First-principles data

r²SCAN gives TaNb4CrC3 in Cm an average volume per atom of 13 Å3/atom.

r²SCAN gives Al4N3P in Cm a strong-absorption edge at α = 10 × 10⁴ cm⁻¹ of 4.278 eV, a reflectivity at 589 nm of 18.80 %, an index of refraction n for 589 nm light of 2.530, an imaginary part of the refractive index at 589 nm of 0.036, an index of refraction n for 193 nm light of 2.814 and an imaginary part of the refractive index at 193 nm of 1.448.

EAM (force field) predicts that L10 titanium aluminide (uniaxial [110] strain of +2.25%) (remark: without LO-TO splitting) has a maximum zone-center phonon frequency (no LO-TO splitting) of 288 1/cm.

r²SCAN gives Zn3WN4 in I-42m a formation energy of -0.4 eV per atom.